Ba3ZrTiRuO9 (Amm2)
functional: HSE
DOS near E_F (about ±0.4 eV): 0.057 states/eV per atom
degree of spin polarisation around E_F: -99.98 %
largest local spin magnetic moment μ_spin: 1.283 μ_B

Ba5YC6 (C2/m, #12), on the lattice of Ba5YO6
functional: r²SCAN
DOS near E_F (about ±0.4 eV): 0.997 states/eV per atom